Simulation summary

reaction 3 Rh(acac)3(g) + 8 SiH2I2(g) → Rh3Si4(s) + 4 SiI4(g) + 9 CH3CCH(g) + 9 CH2CO(g) + 7/2 H2(g) + 9 H2O(g), acac: acetylacetonate by RPBE//rev-vdW-DF2 (remark: this method missed its lab check, putting depositions too far uphill) → electronic energy of reaction 17.00 eV, ΔG at 200 °C with each gas at 1 bar -2.67 eV, ΔG at 300 °C with each gas at 1 bar -6.43 eV, ΔG at 400 °C with each gas at 1 bar -10.15 eV
reaction CoCp(CO)2(g) + 1/2 H2(g) → Co(s) + CpH(g) + 2 CO(g) by rev-vdW-DF2 (remark: this method missed its lab check, putting depositions too far uphill) → electronic energy of reaction 1.75 eV, ΔG at 200 °C with each gas at 1 bar 0.60 eV, ΔG at 300 °C with each gas at 1 bar 0.37 eV, ΔG at 400 °C with each gas at 1 bar 0.14 eV
reaction 1/2 [RhCl3]2(g) + 3 SiH2Cl2(g) → Rh(s) + 3 SiHCl3(g) + 3/2 H2(g) by r2SCAN+rVV10//rev-vdW-DF2 (remark: this method missed its lab check, putting depositions too far uphill) → electronic energy of reaction -4.25 eV, ΔG at 200 °C with each gas at 1 bar -4.61 eV, ΔG at 300 °C with each gas at 1 bar -4.67 eV, ΔG at 400 °C with each gas at 1 bar -4.73 eV
the reaction Ir(C2H4)2(acac)(g) + 23/2 N2O(g) → Ir(s) + 2 C2H4(g) + 5 CO2(g) + 23/2 N2(g) + 7/2 H2O(g), acac: acetylacetonate by RPBE//rev-vdW-DF2 (remark: this method missed its lab check, putting depositions too far uphill) → electronic energy of reaction -28.42 eV, ΔG at 200 °C with each gas at 1 bar -35.89 eV, ΔG at 300 °C with each gas at 1 bar -37.30 eV, ΔG at 400 °C with each gas at 1 bar -38.73 eV
reaction Ni(PF3)4(g) + 2 SiH3Cl(g) → NiSi(s) + 4 PF3(g) + SiCl2(g) + 3 H2(g) by rev-vdW-DF2 (remark: this method missed its lab check, putting depositions too far uphill) → electronic energy of reaction 2.01 eV, ΔG at 200 °C with each gas at 1 bar -1.71 eV, ΔG at 300 °C with each gas at 1 bar -2.40 eV, ΔG at 400 °C with each gas at 1 bar -3.09 eV
the reaction Ru(acac)3(g) + 3/4 (CH3)3CNH2(g) → Ru(s) + 57/8 C2H4(g) + 3 CO2(g) + 3/4 HCN(g), acac: acetylacetonate by r2SCAN+rVV10//rev-vdW-DF2 (remark: this method missed its lab check, putting depositions too far uphill) → electronic energy of reaction 7.19 eV, ΔG at 200 °C with each gas at 1 bar -0.33 eV, ΔG at 300 °C with each gas at 1 bar -1.75 eV, ΔG at 400 °C with each gas at 1 bar -3.14 eV
Ni₂Si deposition via 2 Ni(CO)₄(g) + 3 SiH₂I₂(g) → Ni₂Si(s) + 2 SiHI₃(g) + 8 CO(g) + 2 H₂(g) by RPBE//rev-vdW-DF2 (remark: this method missed its lab check, putting depositions too far uphill) → electronic energy of reaction 3.82 eV, ΔG at 200 °C with each gas at 1 bar -0.91 eV, ΔG at 300 °C with each gas at 1 bar -1.80 eV, ΔG at 400 °C with each gas at 1 bar -2.69 eV
the reaction 13/15 Al3Ta(s) + TaCl5(g) → 14/15 Ta2Al(s) + 5/6 [AlCl3]2(g) by optB88-vdW//rev-vdW-DF2 (remark: this method missed its lab check, putting depositions too far uphill) → electronic energy of reaction -1.79 eV, ΔG at 200 °C with each gas at 1 bar -1.70 eV, ΔG at 300 °C with each gas at 1 bar -1.69 eV, ΔG at 400 °C with each gas at 1 bar -1.68 eV
reaction MoOF4(g) + 7/4 chd(g) → Mo(s) + 5/3 C6H6(g) + 1/2 CO2(g) + 4 HF(g), chd: 1,3-cyclohexadiene by r2SCAN+rVV10//rev-vdW-DF2 (remark: this method missed its lab check, putting depositions too far uphill) → electronic energy of reaction 1.58 eV, ΔG at 200 °C with each gas at 1 bar -0.67 eV, ΔG at 300 °C with each gas at 1 bar -1.11 eV, ΔG at 400 °C with each gas at 1 bar -1.55 eV
reaction Ir(acac)3(g) + Al(CH3CH(CH2)CH3)3(g) → IrAl(s) + 9/2 CH2CCHCCH(g) + 3/2 CO2(g) + 3 CO(g) + 15 H2(g), acac: acetylacetonate by RPBE//rev-vdW-DF2 (remark: this method missed its lab check, putting depositions too far uphill) → electronic energy of reaction 22.89 eV, ΔG at 200 °C with each gas at 1 bar 3.73 eV, ΔG at 300 °C with each gas at 1 bar 0.54 eV, ΔG at 400 °C with each gas at 1 bar -2.67 eV
reaction 12/7 Ni2Si(s) + Ni(CH2CHCH2)2(g) → 1/7 Ni31Si12(s) + 7/2 C(s) + 5/2 CH4(g) by rev-vdW-DF2 (remark: this method missed its lab check, putting depositions too far uphill) → electronic energy of reaction -4.05 eV, ΔG at 200 °C with each gas at 1 bar -4.83 eV, ΔG at 300 °C with each gas at 1 bar -4.98 eV, ΔG at 400 °C with each gas at 1 bar -5.12 eV
reaction WF₆(gas) + 5 SiH₃N(CH₃)₂(gas) ⟶ WSi₂(solid) + 5 HN(CH₃)₂(gas) + 3 SiF₂(gas) + 5 H₂(gas) by optB88-vdW//rev-vdW-DF2 (remark: this method missed its lab check, putting depositions too far uphill) → electronic energy of reaction 0.23 eV, ΔG at 200 °C with each gas at 1 bar -4.09 eV, ΔG at 300 °C with each gas at 1 bar -4.99 eV, ΔG at 400 °C with each gas at 1 bar -5.87 eV
reaction 6 AlH3(N(CH3)3)(g) + 1/2 [ScCl3]2(g) → Al3Sc(s) + 3 AlCl(g) + 6 N(CH3)3(g) + 9 H2(g) by RPBE//rev-vdW-DF2 (remark: this method missed its lab check, putting depositions too far uphill) → electronic energy of reaction 3.20 eV, ΔG at 200 °C with each gas at 1 bar -4.09 eV, ΔG at 300 °C with each gas at 1 bar -5.49 eV, ΔG at 400 °C with each gas at 1 bar -6.91 eV
reaction Ta((CH3)3CN)(N(CH3)2)3(g) + 9/2 [AlH(CH3)2]2(g) → Al3Ta(s) + 6 Al(CH3)3(g) + (CH3)3CNH2(g) + 3 CH3NCH2(g) + 5 H2(g) by rev-vdW-DF2 (remark: this method missed its lab check, putting depositions too far uphill) → electronic energy of reaction 5.80 eV, ΔG at 200 °C with each gas at 1 bar -1.36 eV, ΔG at 300 °C with each gas at 1 bar -2.70 eV, ΔG at 400 °C with each gas at 1 bar -4.05 eV
reaction 4 AlH3(N(CH3)3)(g) + NiCp(NO)(g) → NiAl3(s) + AlCp(g) + 4 N(CH3)3(g) + 7/2 H2(g) + NH3(g) + H2O(g) by rev-vdW-DF2 (remark: this method missed its lab check, putting depositions too far uphill) → electronic energy of reaction -4.06 eV, ΔG at 200 °C with each gas at 1 bar -7.14 eV, ΔG at 300 °C with each gas at 1 bar -7.82 eV, ΔG at 400 °C with each gas at 1 bar -8.49 eV
reaction Ti(N(CH3)2)3Cp(g) + 4 AlH3(N(CH3)3)(g) → Al3Ti(s) + AlCp(g) + 4 N(CH3)3(g) + 3 HN(CH3)2(g) + 9/2 H2(g) by r2SCAN+rVV10//rev-vdW-DF2 (remark: this method missed its lab check, putting depositions too far uphill) → electronic energy of reaction 1.78 eV, ΔG at 200 °C with each gas at 1 bar -2.89 eV, ΔG at 300 °C with each gas at 1 bar -3.85 eV, ΔG at 400 °C with each gas at 1 bar -4.80 eV
deposition reaction MoI₄ + 6 SiH₃Cl → MoSi₂ + SiI₄ + 3 SiCl₂ + 9 H₂ (solid MoSi₂, all other species gaseous) by r2SCAN+rVV10//rev-vdW-DF2 (remark: this method missed its lab check, putting depositions too far uphill) → electronic energy of reaction 1.75 eV, ΔG at 200 °C with each gas at 1 bar -1.72 eV, ΔG at 300 °C with each gas at 1 bar -2.35 eV, ΔG at 400 °C with each gas at 1 bar -2.99 eV
reaction Ti(N(CH3)2)4(g) + 2/3 Si3H8(g) → TiSi2(s) + 4 CH3NCH2(g) + 14/3 H2(g) by rev-vdW-DF2 (remark: this method missed its lab check, putting depositions too far uphill) → electronic energy of reaction 4.43 eV, ΔG at 200 °C with each gas at 1 bar -0.58 eV, ΔG at 300 °C with each gas at 1 bar -1.47 eV, ΔG at 400 °C with each gas at 1 bar -2.36 eV
the reaction 49/6 NiAl(s) + Ni(tmeda)Cl2(g) → 11/6 Ni5Al3(s) + 2 AlN(s) + 2 C(s) + 1/3 [AlCl3]2(g) + 4 CH4(g), tmeda: tetramethylethylenediamine by rev-vdW-DF2 (remark: this method missed its lab check, putting depositions too far uphill) → electronic energy of reaction -7.68 eV, ΔG at 200 °C with each gas at 1 bar -10.17 eV, ΔG at 300 °C with each gas at 1 bar -10.60 eV, ΔG at 400 °C with each gas at 1 bar -11.02 eV
reaction 1/2 [CoCl2]2(g) + 5/2 SiH3N(CH3)2(g) → CoSi2(s) + 1/2 SiCl4(g) + 5/2 HN(CH3)2(g) + 5/2 H2(g) by RPBE//rev-vdW-DF2 (remark: this method missed its lab check, putting depositions too far uphill) → electronic energy of reaction -2.88 eV, ΔG at 200 °C with each gas at 1 bar -3.83 eV, ΔG at 300 °C with each gas at 1 bar -4.04 eV, ΔG at 400 °C with each gas at 1 bar -4.25 eV
reaction Ni(PF₃)₄(gas) + 2 SiH₃CH₃(gas) ⟶ NiSi₂(solid) + 4 PF₃(gas) + 2 H₂(gas) + 2 CH₄(gas) by rev-vdW-DF2 (remark: this method missed its lab check, putting depositions too far uphill) → electronic energy of reaction -0.02 eV, ΔG at 200 °C with each gas at 1 bar -3.37 eV, ΔG at 300 °C with each gas at 1 bar -4.02 eV, ΔG at 400 °C with each gas at 1 bar -4.66 eV
reaction RuCp2(g) + AlH3(N(CH3)3)(g) → RuAl(s) + 2 CpH(g) + N(CH3)3(g) + 1/2 H2(g) by optB88-vdW//rev-vdW-DF2 (remark: this method missed its lab check, putting depositions too far uphill) → electronic energy of reaction -1.10 eV, ΔG at 200 °C with each gas at 1 bar -2.17 eV, ΔG at 300 °C with each gas at 1 bar -2.40 eV, ΔG at 400 °C with each gas at 1 bar -2.63 eV
reaction 2 Ru(C6H6)(chd)(g) + 9 SiH2Cl2(g) → Ru2Si3(s) + 4 C6H6(g) + 6 SiHCl3(g) + 8 H2(g), chd: 1,3-cyclohexadiene by r2SCAN+rVV10//rev-vdW-DF2 (remark: this method missed its lab check, putting depositions too far uphill) → electronic energy of reaction -5.69 eV, ΔG at 200 °C with each gas at 1 bar -9.96 eV, ΔG at 300 °C with each gas at 1 bar -10.71 eV, ΔG at 400 °C with each gas at 1 bar -11.47 eV